Calculated properties

Task: estimate the ωB97M-V//ωB97X-D3(BJ) result for the gas-phase dissociation AlH3(SMe2)⁺ → AlH2(SMe2) + H⁺ (remark: not checked against measurements).
Answer: reaction energy for dissociation at 0 K 8.36 eV

Q: What does PBE0-D3(BJ)//ωB97X-D3(BJ) give for the gas-phase dissociative ionization e⁻ + CoCp(C2H4)2 → CoCp(C2H4) + C2H4⁺ + 2 e⁻ (remark: not checked against measurements; the double hybrid and the other functionals disagree)?
A: The thermodynamic threshold (T = 0 K) is 10.69 eV.

Task: estimate the LDA on r2SCAN+rVV10 geometries result for a free-standing (010) film of 6 cation layers cut from polar orthorhombic (Pca21) HfO2 (polar axis c, with 1 × (O added as a peroxide) on each face per 26 Å² cell) (remark: not checked against measurements).
Answer: E_surf (mean of both faces, relative to the crystal and free O2 at 0 K) 2.1 J m⁻², formation energy relative to monoclinic P21/c bulk and gas-phase O2 at 0 K 623.1 meV per cation, E(parent bulk) − E(monoclinic P21/c bulk) 48.6 meV per cation, chemisorption energy per O from O2 as a peroxo species on the bare film (negative when favoured) -0.054 eV and absolute vacuum-level difference between the two surfaces 0.00 eV

Task: estimate the r2SCAN+rVV10 result for polar orthorhombic (Pca21) ZrO2 with 6.25% Ge on the cation sites, the dopants filling adjacent cation planes in turn, normal to the b axis (fully relaxed Zr30Ge2O64 supercell).
Answer: effective coordination number of Ge 4.8, mean Ge bond length 1.867 Å, effective coordination number of Zr 6.5, mean Zr bond length 2.135 Å, effective coordination number of O 3.1 and mean O bond length 2.109 Å